Computed values

PBEsol+DMFT at 600 K with a fixed double counting gives cubic ZrCo4In in F-43m, cubic (double counting: fixed, bands: pbesol, kelvin: 600) a proportion of states on the magnetic ions at the poorer edge of the DMFT band gap, defined as 0 if the gap is absent or set by a broad band of 0.00 %. r2SCAN+DMFT at 600 K with a fixed double counting predicts that cubic TiW3 in Fm-3m, cubic has a proportion of states on the magnetic ions at the poorer edge of the DMFT band gap, defined as 0 if the gap is absent or set by a broad band of 0.00 %.